Relaxed structures from a DFT study of these cases:
- C on O's site with added H near the interface of amorphous Al2O3 on amorphous InGaZn4O7
- C on O's site near the interface of amorphous Al2O3 on amorphous InGaZn4O7

They can include metastable forms and reference structures, such as a clean host or a free molecule. Learned potentials proposed many of the starting structures, and made any amorphous part.

A periodic cell (Al52CGa11HIn11O154Zn44, charge +4, net moment 1 μB), relaxed in r2SCAN:
274
Lattice="11 0 0 0 11 0 0 0 25.5228" pbc="T T T"
Zn 0.583 1.341 0.071
O 5.598 3.981 0.074
Zn 2.404 6.88 0.219
Al 10.67 4.62 0.33
O 8.571 7.658 0.327
In 7.401 5.75 0.447
Zn 10.587 7.908 0.426
Zn 5.106 8.626 0.379
Ga 6.676 0.494 0.53
O 7.04 9.721 0.646
O 3.23 8.789 0.752
Zn 8.661 2.404 1.331
O 3.045 5.581 1.433
O 6.037 7.151 1.424
O 4.014 1.939 1.605
O 10.438 1.614 1.747
O 7.78 4.114 1.967
O 6.886 1.456 2.137
In 5.716 3.233 2.085
O 0.867 7.605 2.13
O 10.763 4.568 2.154
In 7.738 8.442 2.186
Zn 4.52 6.431 2.41
Zn 1.385 5.727 2.53
Zn 2.437 8.86 2.561
Zn 10.731 10.893 2.556
Ga 3.092 0.95 2.874
O 9.586 9.386 2.934
O 1.696 10.675 2.89
Zn 0.357 2.789 3.088
O 4.942 4.73 3.335
O 8.309 6.839 3.462
In 8.946 4.794 3.616
Zn 10.641 7.823 3.603
O 3.865 7.869 3.58
O 4.414 10.863 3.579
O 2.168 2.383 3.715
Zn 6.318 0.584 3.783
O 7.047 9.675 3.75
O 2.045 5.472 4.414
Zn 5.26 8.993 4.39
O 10.396 0.291 4.638
In 3.438 3.775 4.642
Ga 8.778 10.208 4.568
O 5.122 2.231 4.698
O 10.285 3.427 4.684
Zn 5.852 5.667 4.837
O 1.121 8.523 4.85
Zn 1.199 10.503 4.87
O 10.142 6.435 5.128
Zn 2.739 7.292 5.065
O 7.501 4.606 5.159
Ga 8.182 7.221 5.34
O 7.793 0.642 5.392
Zn 4.295 0.587 5.471
O 6.322 7.397 5.507
In 0.475 4.891 5.715
Zn 9.611 1.726 5.769
O 9.067 8.832 5.81
O 2.503 0.225 6.126
O 4.685 4.618 6.109
O 5.083 9.91 6.138
In 6.37 3.164 6.187
In 10.943 8.087 6.527
O 1.826 3.552 6.633
O 3.428 7.723 6.816
H 8.636 3.844 6.867
Zn 6.724 10.808 6.852
Zn 1.586 1.614 6.998
O 8.62 2.914 7.147
Zn 5.468 8.187 7.208
Zn 3.005 9.634 7.308
O 5.825 1.526 7.404
O 0.693 6.242 7.431
O 10.767 1.28 7.505
C 8.512 6.729 7.51
O 1.062 9.204 7.798
Zn 4.686 5.193 7.918
O 8.881 5.674 7.934
Zn 2.4 6.96 8.243
O 6.663 9.549 8.337
O 6.361 4.166 8.356
Ga 2.013 3.836 8.474
Zn 4.296 1.199 8.6
Zn 9.988 2.613 8.636
O 5.49 6.817 8.643
Zn 0.177 10.687 8.59
O 2.59 2.118 8.854
Zn 6.848 2.413 8.92
O 3.869 10.338 8.94
Zn 10.69 5.794 9.05
O 3.092 5.141 9.098
O 0.306 3.944 9.32
In 8.145 8.632 9.419
Zn 6.775 5.538 9.618
O 9.543 10.187 9.574
O 8.566 2.188 10.003
O 2.655 7.663 10.012
O 5.693 1.344 10.107
Zn 5.654 10.253 10.07
O 1.147 0.02 10.265
Zn 4.749 7.409 10.271
O 10.61 7.067 10.396
O 7.657 6.951 10.489
Ga 8.61 0.402 10.691
In 2.819 9.732 10.725
In 2.119 1.737 10.98
O 7.349 10.146 11.108
Ga 1.256 7.283 11.171
O 6.56 3.935 11.298
Zn 3.461 5.075 11.282
O 4.744 8.986 11.337
Ga 8.324 3.454 11.432
Zn 0.383 4.401 11.449
Zn 10.772 10.004 11.418
Ga 5.322 2.452 11.499
O 3.657 3.192 11.467
O 9.507 4.811 11.634
Zn 9.069 6.951 11.803
O 3.447 0.4 11.874
O 4.934 6.178 11.872
O 1.241 8.883 12.034
O 9.765 0.518 12.074
O 1.717 5.709 12.057
O 0.697 2.672 12.156
O 9.456 8.727 12.58
Zn 6.424 5.392 12.816
O 8.375 2.501 12.997
Zn 4.779 7.879 13.01
Zn 7.761 9.614 12.992
O 5.604 1.613 13.183
Ga 10.193 1.964 13.187
Al 4.084 0.511 13.487
O 8.057 6.245 13.559
Zn 0.028 8.608 13.699
Zn 9.669 5.254 13.794
O 3.01 7.504 13.828
Al 1.991 6.049 14.037
O 0.173 6.655 14.111
O 6.422 8.343 14.057
Ga 7.02 2.387 14.248
Zn 1.598 2.634 14.184
Zn 4.303 3.254 14.191
O 2.71 4.396 14.207
O 6.183 4.1 14.31
O 4.252 9.935 14.335
O 0.262 1.152 14.357
O 3.211 1.636 14.41
O 10.453 3.651 14.351
O 7.232 10.689 14.555
O 1.263 9.582 14.846
Al 2.879 8.863 14.948
Al 7.624 7.32 14.967
Al 5.832 9.775 15.249
Al 0.382 10.955 15.569
O 7.794 1.879 15.816
O 9.164 7.773 15.788
O 1.712 5.991 15.894
O 9.711 10.385 15.93
Al 8.136 0.167 15.993
O 4.302 5.698 15.974
Al 0.075 6.746 15.984
Al 10.727 3.742 16.095
Al 2.878 4.494 16.137
Al 5.877 4.793 16.083
O 1.464 3.243 16.231
O 4.661 3.253 16.181
O 6.795 6.39 16.171
O 5.363 0.151 16.539
O 10.062 5.381 16.498
O 3.215 8.367 16.588
O 6.513 8.918 16.659
O 7.383 4.155 16.99
Al 9.746 8.952 16.988
O 0.882 0.535 17.063
Al 4.857 1.775 17.128
O 0.345 8.179 17.062
O 9.833 2.851 17.25
Al 3.569 6.51 17.428
Al 1.619 1.987 17.525
Al 8.577 5.322 17.547
Al 7.947 2.522 17.574
O 7.76 0.041 17.742
Al 6.463 7.456 17.769
Al 1.933 8.638 17.831
O 3.29 1.523 17.92
O 3.034 4.756 17.895
Al 6.117 10.251 17.976
O 6.174 2.321 18.238
O 5.089 6.503 18.4
O 7.831 6.602 18.518
O 2.461 7.199 18.629
O 9.483 9.435 18.672
O 2.227 10.038 18.826
O 1.099 2.94 18.913
O 5.957 8.801 19.021
O 8.79 1.911 19.139
Al 10.211 3.061 19.115
O 9.21 4.579 19.096
Al 3.339 0.34 19.245
O 5.101 0.115 19.319
Al 8.958 0.148 19.264
Al 2.507 4.189 19.451
Al 5.746 3.106 19.742
O 3.934 3.121 20.068
O 6.485 4.698 20.069
O 1.151 5.291 20.062
Al 8.212 5.63 20.143
Al 5.222 5.939 20.075
O 0.737 8.408 20.139
Al 10.011 8.524 20.077
O 10.692 0.241 20.274
Al 2.03 6.965 20.324
Al 1.208 10.138 20.418
O 9.317 7.025 20.467
Al 5.031 8.67 20.538
O 3.591 5.606 20.62
O 7.766 10.789 20.574
O 2.468 0.431 20.797
Al 6.115 0.348 20.856
O 10.547 3.017 20.96
O 3.304 8.369 20.959
O 5.864 2.06 21.162
O 5.872 7.194 21.164
Al 0.6 4.346 21.407
Al 10.753 1.412 21.684
O 9.547 9.189 21.684
O 5.314 9.983 21.664
Al 4.183 2.63 21.821
O 2.218 3.748 22.044
O 8.425 5.533 22.013
O 1.838 6.649 22.127
Al 9.043 7.289 22.2
Al 8.403 10.459 22.257
O 0.982 10.056 22.377
Al 3.305 5.369 22.475
Al 2.362 0.314 22.592
O 9.257 1.093 22.554
Al 2.966 8.105 22.722
O 3.953 1.163 22.821
O 4.7 4.091 22.751
O 6.852 0.31 23.014
O 1.064 1.611 22.982
O 10.851 4.787 22.973
Al 5.971 7.272 23.034
O 4.211 6.877 23.144
O 7.664 7.919 23.054
O 7.59 3.362 23.346
Al 9.019 4.538 23.289
O 10.433 7.486 23.314
Al 10.627 9.311 23.382
Al 5.1 10.562 23.389
Al 7.911 1.645 23.544
O 3.289 9.848 23.501
Al 0.829 6.37 23.641
Al 1.64 3.304 23.764
Al 6.064 4.204 23.841
O 8.974 9.922 23.953
O 2.319 5.136 24.082
O 6.503 5.874 24.07
O 5.801 8.874 24.125
O 1.926 7.89 24.203
Al 7.73 8.852 24.611
O 3.033 2.773 24.73
Al 2.145 9.57 25.008
O 5.095 0.404 25.096
O 0.423 3.208 25.132
O 9.076 4.747 25.076
O 0.315 9.566 25.118
O 8.007 1.5 25.283
O 0.394 6.159 25.441
O 2.222 0.325 25.517
Al 3.657 1.363 25.465
Zn 3.605 4.403 25.509

A periodic cell (Al52CGa11HIn11O154Zn44, charge +2, net moment 1 μB), relaxed in r2SCAN:
274
Lattice="11 0 0 0 11 0 0 0 25.5228" pbc="T T T"
Zn 3.577 4.444 -0.002
Zn 0.577 1.358 0.095
O 5.592 3.985 0.084
Al 10.673 4.617 0.342
O 8.559 7.645 0.346
Zn 2.279 6.985 0.393
Zn 5.104 8.613 0.395
In 7.393 5.731 0.472
Zn 10.56 7.924 0.455
Ga 6.673 0.491 0.56
O 7.038 9.715 0.657
O 3.241 8.854 0.765
Zn 8.648 2.437 1.357
O 3.032 5.595 1.44
O 6.017 7.14 1.419
O 4.01 1.937 1.625
O 10.425 1.618 1.729
O 7.804 4.15 1.993
O 6.875 1.476 2.146
In 5.719 3.253 2.108
O 10.789 4.556 2.146
O 0.952 7.613 2.087
In 7.721 8.416 2.225
Zn 4.505 6.426 2.447
Zn 10.729 10.89 2.533
Zn 1.384 5.697 2.606
Zn 2.491 8.928 2.602
Ga 3.078 0.97 2.916
O 9.605 9.354 2.859
O 1.677 10.694 2.901
Zn 0.336 2.772 3.106
O 4.939 4.728 3.343
O 8.127 6.859 3.592
O 3.856 7.885 3.583
Zn 10.704 7.86 3.585
O 4.376 10.85 3.59
O 2.161 2.404 3.721
In 8.979 4.881 3.689
O 7.039 9.756 3.694
Zn 6.268 0.627 3.811
O 2.138 5.457 4.423
Zn 5.28 8.987 4.404
Ga 8.752 10.267 4.506
O 10.37 0.329 4.57
O 5.1 2.201 4.713
O 10.295 3.391 4.689
In 3.467 3.753 4.686
O 10.335 6.304 4.796
Zn 5.876 5.662 4.863
O 1.083 8.515 4.896
Zn 1.124 10.476 4.912
O 7.461 4.528 5.106
Zn 2.717 7.307 5.077
O 7.786 0.704 5.382
Zn 4.268 0.55 5.512
Ga 8.056 7.299 5.47
O 6.184 7.441 5.503
In 0.532 4.845 5.689
O 9.039 8.91 5.698
Zn 9.591 1.765 5.759
O 2.468 0.196 6.132
O 4.709 4.601 6.136
O 5.166 9.942 6.125
In 6.404 3.129 6.204
In 10.818 7.959 6.541
O 1.871 3.503 6.628
O 3.377 7.774 6.821
Zn 6.762 10.84 6.872
Zn 1.563 1.584 7.026
H 8.656 3.906 7.003
O 8.629 2.944 7.162
Zn 5.365 8.264 7.232
C 8.765 6.856 7.319
O 5.808 1.518 7.415
O 0.778 6.154 7.391
Zn 2.812 9.608 7.375
O 10.733 1.276 7.502
O 0.9 9.227 7.724
O 8.928 5.636 7.877
Zn 4.716 5.158 7.965
O 6.388 4.127 8.312
Zn 2.463 6.892 8.253
O 6.751 9.627 8.399
Ga 2.01 3.813 8.474
O 5.539 6.824 8.544
Zn 4.259 1.124 8.577
Zn 9.958 2.612 8.646
Zn 0.109 10.693 8.608
O 2.57 2.086 8.859
Zn 10.602 5.764 8.939
In 8.429 8.5 8.869
O 3.88 10.258 8.892
Zn 6.79 2.393 8.974
Zn 7.184 5.689 9.023
O 3.123 5.087 9.117
O 0.314 3.921 9.324
O 9.498 10.141 9.642
O 8.536 2.158 9.997
O 2.534 7.638 9.981
O 5.573 1.339 10.084
Zn 5.765 10.23 10.085
O 1.205 10.944 10.219
O 7.583 7.092 10.313
O 10.535 6.974 10.385
Zn 5.495 7.353 10.387
Ga 8.598 0.378 10.744
In 2.889 9.615 10.686
In 2.115 1.675 10.981
Ga 1.183 7.244 11.133
Zn 3.486 5.104 11.213
O 4.827 8.904 11.293
Ga 8.28 3.392 11.435
O 6.516 3.81 11.39
Zn 0.362 4.382 11.381
Zn 10.801 9.979 11.372
O 7.187 10.508 11.395
Ga 5.268 2.397 11.521
O 3.615 3.18 11.516
O 9.463 4.752 11.616
Zn 8.95 7.049 11.693
O 3.418 0.311 11.894
O 4.963 6.157 11.911
O 9.902 0.561 11.989
O 1.212 8.832 12.037
O 1.699 5.688 12.053
O 0.736 2.682 12.176
O 9.405 8.746 12.593
Zn 6.421 5.289 12.803
O 8.378 2.426 13.012
Zn 4.746 7.849 13
Zn 7.719 9.635 13.021
O 5.539 1.598 13.241
Ga 10.209 1.967 13.166
Al 4.038 0.479 13.506
O 8.031 6.253 13.498
Zn 9.674 5.272 13.663
Zn 0.005 8.603 13.667
O 2.992 7.491 13.836
Al 1.969 6.031 13.995
O 0.154 6.654 14.104
O 6.394 8.34 14.08
Ga 7.013 2.335 14.246
Zn 1.587 2.655 14.152
Zn 4.289 3.211 14.179
O 2.723 4.394 14.219
O 10.438 3.689 14.332
O 6.198 4.061 14.348
O 0.216 1.192 14.414
O 3.157 1.601 14.433
O 4.224 9.915 14.364
O 7.205 10.687 14.615
Al 7.616 7.296 14.928
O 1.235 9.577 14.852
Al 2.848 8.845 14.951
Al 5.806 9.758 15.263
Al 0.368 10.958 15.578
O 7.775 1.873 15.847
O 9.136 7.777 15.783
O 1.701 5.987 15.877
Al 8.123 0.165 16.027
O 4.307 5.702 15.989
Al 0.065 6.736 15.964
O 9.7 10.389 15.964
Al 10.707 3.756 16.071
Al 2.874 4.496 16.124
Al 5.873 4.782 16.076
O 4.626 3.249 16.188
O 1.446 3.253 16.23
O 6.815 6.377 16.171
O 10.054 5.39 16.518
O 5.327 0.145 16.566
O 3.186 8.353 16.596
O 6.445 8.904 16.687
O 7.361 4.158 17.02
Al 9.732 8.938 16.988
O 0.88 0.526 17.077
Al 4.837 1.774 17.131
O 0.326 8.161 17.068
O 9.825 2.867 17.245
Al 3.556 6.51 17.431
Al 1.605 1.994 17.511
Al 8.561 5.334 17.543
Al 7.937 2.534 17.576
O 7.733 0.007 17.768
Al 6.45 7.449 17.773
Al 1.91 8.627 17.837
O 3.272 1.527 17.934
O 3.014 4.762 17.893
Al 6.082 10.237 17.989
O 6.159 2.314 18.245
O 5.075 6.504 18.412
O 7.819 6.605 18.532
O 2.452 7.197 18.645
O 9.478 9.424 18.68
O 2.211 10.025 18.836
O 1.09 2.942 18.91
O 8.788 1.901 19.125
Al 10.203 3.064 19.104
O 9.195 4.578 19.1
O 5.953 8.796 19.051
Al 3.317 0.334 19.246
O 5.076 0.106 19.338
Al 8.938 0.136 19.266
Al 2.491 4.187 19.444
Al 5.732 3.108 19.743
O 3.925 3.132 20.066
O 6.475 4.697 20.075
O 1.147 5.289 20.078
Al 8.204 5.628 20.149
Al 5.216 5.942 20.086
Al 10.003 8.52 20.088
O 0.729 8.403 20.157
O 10.679 0.233 20.283
Al 2.033 6.964 20.342
Al 1.196 10.133 20.43
O 9.311 7.021 20.477
O 3.586 5.613 20.631
Al 5.029 8.668 20.561
O 7.756 10.797 20.589
O 2.453 0.427 20.801
Al 6.1 0.35 20.865
O 10.54 3.01 20.953
O 3.304 8.369 20.98
O 5.85 2.062 21.161
O 5.875 7.19 21.18
Al 0.595 4.334 21.415
Al 10.746 1.409 21.688
O 9.533 9.188 21.69
O 5.317 9.982 21.683
Al 4.163 2.639 21.822
O 2.223 3.732 22.036
O 8.417 5.528 22.019
O 1.84 6.658 22.143
Al 9.043 7.282 22.214
Al 8.395 10.461 22.271
O 0.971 10.058 22.386
Al 3.302 5.368 22.487
Al 2.357 0.316 22.6
O 9.254 1.093 22.569
O 3.947 1.163 22.812
O 4.7 4.093 22.752
Al 2.971 8.095 22.751
O 6.85 0.314 23.026
O 1.062 1.615 22.974
O 10.84 4.786 22.967
Al 5.975 7.263 23.052
O 7.667 7.91 23.075
O 4.217 6.865 23.151
Al 9.013 4.536 23.3
O 10.444 7.486 23.31
O 7.582 3.356 23.353
Al 10.624 9.307 23.393
Al 5.098 10.564 23.407
O 3.285 9.848 23.502
Al 7.91 1.643 23.57
Al 0.846 6.369 23.668
Al 1.651 3.303 23.771
Al 6.054 4.198 23.857
O 8.968 9.916 23.963
O 2.297 5.118 24.069
O 6.51 5.865 24.079
O 5.795 8.871 24.133
O 1.946 7.878 24.242
Al 7.725 8.847 24.635
O 3.053 2.786 24.735
Al 2.146 9.583 25.013
O 5.094 0.417 25.102
O 0.428 3.213 25.122
O 9.075 4.733 25.081
O 0.314 9.56 25.119
O 8.004 1.5 25.305
O 0.363 6.167 25.44
O 2.211 0.347 25.484
Al 3.656 1.376 25.491

A periodic cell (Al52CGa11HIn11O154Zn44, charge +3), relaxed in r2SCAN:
274
Lattice="11 0 0 0 11 0 0 0 25.5228" pbc="T T T"
Zn 0.585 1.347 0.087
O 5.606 3.985 0.081
Al 10.674 4.616 0.342
Zn 2.318 6.956 0.347
O 8.57 7.645 0.338
Zn 10.571 7.911 0.415
Zn 5.109 8.615 0.39
Ga 6.681 0.487 0.544
In 7.397 5.728 0.457
O 7.046 9.713 0.659
O 3.243 8.832 0.766
Zn 8.661 2.41 1.349
O 3.05 5.585 1.434
O 6.038 7.14 1.419
O 4.025 1.933 1.612
O 10.438 1.609 1.748
O 7.803 4.122 1.982
O 6.891 1.454 2.144
In 5.727 3.234 2.1
O 0.943 7.594 2.088
O 10.783 4.566 2.159
In 7.741 8.417 2.207
Zn 4.528 6.417 2.422
Zn 1.408 5.693 2.573
Zn 2.481 8.9 2.596
Zn 10.735 10.883 2.551
Ga 3.104 0.956 2.892
O 9.613 9.35 2.912
O 1.696 10.694 2.887
Zn 0.358 2.774 3.101
O 4.945 4.721 3.34
O 8.213 6.828 3.535
Zn 10.711 7.827 3.57
O 3.883 7.869 3.57
O 4.407 10.844 3.585
O 2.177 2.387 3.719
In 8.977 4.829 3.65
O 7.067 9.696 3.735
Zn 6.312 0.583 3.795
O 2.111 5.455 4.423
Zn 5.287 8.975 4.404
O 10.395 0.29 4.615
Ga 8.785 10.204 4.559
O 5.136 2.205 4.683
O 10.303 3.41 4.69
In 3.466 3.751 4.668
O 1.165 8.538 4.819
Zn 5.867 5.651 4.852
Zn 1.197 10.512 4.883
O 10.283 6.398 4.967
O 7.487 4.553 5.12
Zn 2.768 7.287 5.062
O 7.806 0.642 5.402
Ga 8.105 7.223 5.406
Zn 4.307 0.565 5.494
O 6.232 7.418 5.494
In 0.519 4.868 5.708
Zn 9.614 1.729 5.767
O 9.077 8.827 5.78
O 2.51 0.226 6.131
O 4.717 4.579 6.13
O 5.135 9.917 6.137
In 6.411 3.12 6.176
In 10.958 8.033 6.47
O 1.855 3.528 6.636
O 3.394 7.748 6.82
H 8.652 3.852 6.926
Zn 6.748 10.81 6.881
Zn 1.576 1.593 7.026
O 8.617 2.903 7.138
Zn 5.404 8.227 7.227
Zn 2.909 9.627 7.348
O 5.809 1.514 7.395
O 0.722 6.224 7.416
C 8.587 6.711 7.351
O 10.751 1.28 7.507
O 0.972 9.261 7.717
O 8.958 5.614 7.793
Zn 4.723 5.161 7.942
O 6.415 4.139 8.336
Zn 2.463 6.911 8.266
O 6.736 9.575 8.391
Ga 2.015 3.817 8.483
Zn 4.266 1.151 8.589
Zn 9.966 2.607 8.645
O 5.534 6.808 8.578
Zn 0.12 10.691 8.616
O 2.57 2.094 8.858
Zn 6.82 2.374 8.938
In 8.409 8.46 8.924
O 3.898 10.28 8.914
Zn 10.639 5.786 9
O 3.122 5.107 9.096
O 0.305 3.943 9.311
Zn 6.987 5.552 9.405
O 9.496 10.131 9.619
O 8.545 2.165 9.986
O 2.537 7.651 9.996
O 5.597 1.367 10.078
Zn 5.746 10.246 10.081
O 1.196 10.963 10.228
O 10.507 7.042 10.379
O 7.558 7.066 10.381
Zn 5.38 7.414 10.377
Ga 8.597 0.375 10.723
In 2.87 9.641 10.699
In 2.119 1.692 10.987
Ga 1.17 7.272 11.143
Zn 3.469 5.131 11.224
O 6.545 3.886 11.328
O 4.802 8.943 11.325
Ga 8.3 3.4 11.431
Zn 0.366 4.386 11.412
Zn 10.793 9.999 11.394
O 7.197 10.476 11.356
Ga 5.285 2.448 11.499
O 3.624 3.21 11.478
O 9.473 4.774 11.601
Zn 8.945 7.069 11.746
O 3.427 0.336 11.882
O 4.959 6.175 11.903
O 9.887 0.583 11.977
O 1.686 5.708 12.043
O 1.207 8.854 12.045
O 0.736 2.685 12.175
O 9.408 8.777 12.602
Zn 6.42 5.327 12.817
O 8.37 2.445 13.003
Zn 4.748 7.863 13.024
Zn 7.71 9.655 13.021
O 5.554 1.63 13.206
Ga 10.204 1.975 13.172
Al 4.058 0.497 13.491
O 8.04 6.269 13.509
Zn 9.671 5.277 13.689
Zn 0 8.619 13.688
O 2.988 7.505 13.834
Al 1.966 6.047 14.005
O 0.15 6.664 14.099
O 6.4 8.353 14.078
Ga 7.011 2.35 14.249
Zn 1.592 2.651 14.163
Zn 4.292 3.234 14.185
O 2.716 4.405 14.207
O 10.431 3.684 14.329
O 6.199 4.08 14.335
O 0.225 1.185 14.397
O 3.177 1.619 14.416
O 4.229 9.931 14.354
O 7.197 10.71 14.605
Al 7.618 7.316 14.943
O 1.237 9.588 14.855
Al 2.852 8.862 14.952
Al 5.806 9.774 15.269
Al 0.366 10.966 15.579
O 7.781 1.885 15.841
O 9.149 7.782 15.782
O 1.693 5.994 15.874
Al 8.122 0.175 16.023
O 4.302 5.706 15.98
Al 0.057 6.748 15.966
O 9.697 10.394 15.955
Al 10.707 3.757 16.072
Al 2.864 4.51 16.122
Al 5.874 4.79 16.08
O 1.447 3.256 16.223
O 4.645 3.253 16.182
O 6.808 6.388 16.167
O 10.051 5.392 16.507
O 5.332 0.149 16.565
O 3.195 8.362 16.593
O 6.473 8.916 16.68
O 7.365 4.165 17.015
Al 9.736 8.949 16.991
O 0.876 0.538 17.075
Al 4.845 1.782 17.134
O 0.331 8.171 17.068
O 9.826 2.869 17.245
Al 3.566 6.516 17.432
Al 1.609 2 17.512
Al 8.569 5.333 17.546
Al 7.939 2.539 17.58
O 7.739 0.025 17.766
Al 6.457 7.456 17.772
Al 1.917 8.633 17.836
O 3.277 1.533 17.929
O 3.017 4.767 17.887
Al 6.093 10.246 17.99
O 6.164 2.321 18.248
O 5.085 6.502 18.406
O 7.827 6.609 18.527
O 2.46 7.202 18.641
O 9.479 9.433 18.68
O 2.217 10.034 18.832
O 1.094 2.948 18.908
O 5.951 8.799 19.041
O 8.791 1.909 19.131
Al 10.208 3.067 19.107
O 9.204 4.583 19.1
Al 3.324 0.342 19.244
O 5.083 0.113 19.335
Al 8.945 0.145 19.267
Al 2.498 4.191 19.44
Al 5.738 3.111 19.748
O 3.928 3.134 20.065
O 6.483 4.7 20.078
O 1.154 5.292 20.076
Al 8.21 5.632 20.148
Al 5.223 5.944 20.082
Al 10.008 8.525 20.085
O 0.734 8.407 20.151
O 10.686 0.236 20.282
Al 2.036 6.967 20.337
Al 1.203 10.137 20.426
O 9.314 7.027 20.475
O 3.592 5.616 20.628
Al 5.03 8.672 20.555
O 7.76 10.797 20.586
O 2.46 0.433 20.802
Al 6.105 0.353 20.863
O 10.547 3.012 20.956
O 3.305 8.373 20.975
O 5.851 2.063 21.166
O 5.877 7.196 21.174
Al 0.605 4.334 21.412
Al 10.751 1.411 21.687
O 9.544 9.19 21.692
O 5.319 9.985 21.679
Al 4.16 2.639 21.823
O 2.23 3.731 22.04
O 8.431 5.529 22.019
O 1.843 6.657 22.139
Al 9.049 7.284 22.211
Al 8.4 10.46 22.267
O 0.98 10.058 22.384
Al 3.309 5.371 22.482
Al 2.36 0.317 22.599
O 9.259 1.091 22.565
Al 2.972 8.1 22.743
O 3.949 1.166 22.823
O 4.702 4.093 22.754
O 6.854 0.312 23.026
O 1.062 1.615 22.982
O 10.856 4.778 22.973
Al 5.978 7.266 23.044
O 4.219 6.871 23.15
O 7.671 7.912 23.068
Al 9.025 4.533 23.295
O 10.446 7.485 23.318
O 7.592 3.357 23.351
Al 10.628 9.311 23.386
Al 5.102 10.564 23.401
O 3.291 9.847 23.504
Al 7.915 1.643 23.56
Al 0.849 6.366 23.659
Al 1.647 3.305 23.771
Al 6.064 4.199 23.846
O 8.974 9.917 23.962
O 2.309 5.123 24.072
O 6.511 5.867 24.072
O 5.804 8.872 24.133
O 1.944 7.881 24.234
Al 7.73 8.847 24.626
O 3.047 2.784 24.737
Al 2.151 9.579 25.013
O 5.101 0.409 25.101
O 0.43 3.208 25.138
O 9.081 4.736 25.08
O 0.319 9.564 25.119
O 8.012 1.497 25.297
O 0.379 6.157 25.44
O 2.222 0.338 25.497
Al 3.663 1.372 25.474
Zn 3.599 4.436 25.503
